Calculated properties

amorphous SiO<sub>2</sub> surface bearing 4.1 OH groups per nm², tricarbonyl(trimethylenemethane)ruthenium adsorbed on a full inhibitor layer of phenylphosphonic acid (bound by PhPO3H2 + OH* → PC6H6O3* + H2O; 3.4 per nm²), at a gas pressure of 10 Pa, in a 1.45 nm² simulation cell
functional: transition-state theory on optB88-vdW//r2SCAN+rVV10
remark: not checked against measurements; one patch of a glass that a learned potential made; the slab has a lower form; with estimated vibrations
log10 of the equilibrium fractional coverage of the molecular (non-dissociated) precursor state at 250 °C, ignoring its reactions: -7.3

TiN (100), bare, RuO4 adsorbed on a full inhibitor layer of 1-hexyne (bound by BuCCH → C6H9* + ½ H2; 5.6 per nm²), less one molecule per cell,, at a gas pressure of 10 Pa, in a 1.78 nm² simulation cell
functional: transition-state theory on optB88-vdW//r2SCAN+rVV10
remark: not checked against measurements; its electronic state is in doubt; the adsorbed precursor is ionized, so this holds only at about one per cell; with estimated vibrations
log10 of the equilibrium fractional coverage of the molecular (non-dissociated) precursor state at 250 °C, ignoring its reactions: -2.2

hydroxylated monoclinic HfO<sub>2</sub>(-111) surface with 2.3 terminal and 2.3 bridging OH groups per nm², butanethiol adsorbed, at a gas pressure of 10 Pa, in a 1.31 nm² simulation cell
functional: transition-state theory on optB88-vdW//r2SCAN+rVV10
remark: not checked against measurements
log10 of the equilibrium fractional coverage of the molecular (non-dissociated) precursor state at 250 °C, ignoring its reactions: -2.5

bare Ru(0001), bis(ethylcyclopentadienyl)ruthenium adsorbed on a full inhibitor layer of acetone (bound by acetone → C3H5O* + ½ H2; 4.4 per nm²), 1.57 nm² cell, gas at 10 Pa
functional: transition-state theory on r2SCAN+rVV10
remark: not checked against measurements; with estimated vibrations
log10 of the equilibrium fractional coverage of the molecular (non-dissociated) precursor state at 250 °C, ignoring its reactions: -7.4

clean (111) surface of copper, bis(N,N'-diisopropylacetamidinato)cobalt adsorbed, at a gas pressure of 10 Pa, in a 1.48 nm² simulation cell
functional: transition-state theory on optB88-vdW//r2SCAN+rVV10
remark: not checked against measurements; a lower, reacted state exists; the adsorbed molecule has a nearly broken bond
log10 of the equilibrium fractional coverage of the molecular (non-dissociated) precursor state at 250 °C, ignoring its reactions: -1.0

bare W(110), H2O adsorbed on a full inhibitor layer of butylamine (bound by BuNH2 → C4H10N* + ½ H2; 6.1 per nm²), 1.48 nm² cell, gas at 10 Pa
functional: transition-state theory on optB88-vdW//r2SCAN+rVV10
remark: r2SCAN+rVV10 missed its lab check on layers' densities and losses
log10 of the equilibrium fractional coverage of the molecular (non-dissociated) precursor state at 250 °C, ignoring its reactions: -7.7